First-principles data

- wurtzite AlN, Tc-on-Al substitution, charge -2, spin 2, about Cs symmetry, nucleus: Al with 4 N at 1.82 to 1.91 Å, 3.33 Å from the atom with the most spin, mean of 2 alike: r2SCAN on HSE06 geometries ²⁷Al quadrupolar coupling constant -5.20 MHz, spin density integrated over the atom's Voronoi cell 0.010 electrons